DD-PBE0 on HSE06 geometries run on w-AlN, (Hf_Al + S_N) complex, charge 0, spin 1, about C3v symmetry, nucleus: N with 3 Al at 1.84 to 1.86 Å and 1 Hf at 2.10 Å, 2.1 Å from the atom with the most spin, mean of 3 alike finished: isotropic part of the nitrogen-14 hyperfine tensor = -1.34 MHz, ¹⁴N anisotropic hyperfine constant b (A∥ = a + 2b) = 1.15 MHz, ¹⁴N nuclear quadrupole coupling constant = -0.97 MHz, site spin magnetisation (Voronoi-cell integration) = 0.067 electrons